First-principles data

| formula | space group | method | Ep,mid/Ep,max of the three principal plasma energies | solar absorption efficiency of a flat surface [%] | light transmittance τv of a layer of thickness 10 nm under daylight illumination [%] | localised surface plasmon Q factor (−ε1/ε2) for 633 nm light | 633 nm reflectivity [%] | reflectance contrast between polarisations at 633 nm [points] |
|---|---|---|---|---|---|---|---|---|
| Zr2Se3 | C2/m | r2SCAN | 0.98 | 56 | 63 | 0.00 | 29 | 4 |